Simulation summary

rock-salt magnesium monoxide, phosphorus interstitial, charge -1 / DFT (PBEsol) / smallest eigenvalue of the on-site force-constant matrix of P: 20.2 eV/Å² / P self-force constant in the principal direction of intermediate stiffness: 20.2 eV/Å² / largest eigenvalue of the on-site force-constant matrix of P: 38.5 eV/Å²